Simulation summary

When Co4Si (I4/m) (spins up-up-down) is calculated with PBEsol, the computed band-gap energy is 0.00 eV.
When AlInAs2 (P3m1) is calculated with DD-RSH-CAM, the computed lowest direct band-gap energy E_dir is 1.275 eV.
We ran PBEsol on Bi2NiCoZr2 (P-4m2) and found that its softest optical mode frequency at q = 0 (negative if unstable) is 70.11 cm⁻¹.
When Ni2PdSn2 (P3m1) is calculated with r2SCAN, the heat of formation is -0.29 eV atom⁻¹.
We ran r2SCAN on Nb3Ta4 (P6/mmm) and found that its mean density of states in a window of roughly ±0.2 eV centred on EF is 0.903 states/eV per atom, its arithmetic mean of the Voigt and Reuss shear moduli is 50.25 GPa, its Young's modulus (Voigt–Reuss–Hill average) is 138.5 GPa, its single-crystal elastic constant C11 is 265.9 GPa, its single-crystal elastic constant C12 is 151.8 GPa and its single-crystal elastic constant C13 is 140.8 GPa.
We ran MS1 on Sc4AsSe4 (C2/m) and found that its mean density of states in a window of roughly ±0.2 eV centred on EF is 0.273 states/eV per atom.
When Y2Mg2O5 (P6_3/mmc) (at the lattice parameters of Mg2Sc2O5) is calculated with PBEsol, the arithmetic mean of the Voigt and Reuss shear moduli is 37.96 GPa, the Young's modulus (Voigt–Reuss–Hill average) is 107.6 GPa, the single-crystal elastic constant C11 is 323.3 GPa, the single-crystal elastic constant C12 is 281.5 GPa and the single-crystal elastic constant C13 is 124.5 GPa.
When MnCo6Ga6 (Immm) is calculated with r2SCAN, the mean density of states in a window of roughly ±0.4 eV centred on EF is 0.609 states/eV per atom, the degree of spin polarisation around EF is -54.97 % and the largest single-site spin moment (m_max) is 4.053 μ_B.
When IrRuO4 (Cmmm) (uniaxial strain ∥ [010]: +3%) is calculated with LDA, the mean density of states in a window of roughly ±0.2 eV centred on EF is 0.504 states/eV per atom.
When KVCl6 (F-43m) (-1% uniaxial strain along [111]) is calculated with r2SCAN, the computed band-gap energy is 0.93 eV.
We ran HSE06+D3 on C5H7Br2N5 (Pnma) and found that its computed lowest direct band-gap energy E_dir is 3.591 eV.
We ran r2SCAN on ZrHfCa3O7 (I4mm) and found that its mh* (harmonic average over directions) is 1.374 m_e.
We ran PBEsol on Li3NbS3Se (R3m) and found that its V/N is 27.7 Å³/atom.
We ran WC on ZnCdSeTe (R3m) and found that its V/N is 27.9 Å³/atom.
We ran OFR2 on Ir2GeB2 (I4/mmm) and found that its computed band-gap energy is 0.00 eV.
We ran r2SCAN on Pb4MgS2Se3 (R-3m) and found that its single-crystal elastic constant C13 is 42.29 GPa, its single-crystal elastic constant C33 is 88.72 GPa, its single-crystal elastic constant C44 is 41.21 GPa, its ν (Hill average) is 0.279, its polycrystalline longitudinal elastic wave velocity vl is 3.640 km/s and its speed of sound (shear waves, polycrystal) is 2.015 km/s.